Calculations on interstitial H near the interface of Al2O3 on As-terminated In0.5Ga0.5As(001) (1.3 Å inside In<sub>0.5</sub>Ga<sub>0.5</sub>As from interface 2 between its bottom As-terminated (001) surface and Al<sub>2</sub>O<sub>3</sub>, bound to 1 As in the +1 charge state and 1 As in the -1 state) with TASK (remark: one site in one model; not converged with the cell's size; the same calculation in HSE06 missed its lab check) yield an E(+1/-1) − E<sub>V</sub>, with E<sub>V</sub> of In<sub>0.5</sub>Ga<sub>0.5</sub>As of 0.76 eV.